First-principles data

[PBEsol] Ta diffusion along the coincidence interface of Ru(0001) with Si-terminated 3C-SiC(111), matched at 4:3 surface cells, rotated by 30°, SiC strained by 1.4% and 1.4% (remark: the same calculation in r2SCAN missed its lab check; an idealized interface): migration barrier of the Ta_Ru–V_Ru complex in the [2-1-10] direction = 2.71 eV, migration barrier of the Ta_Ru–V_Ru complex in the [01-10] direction = 2.71 eV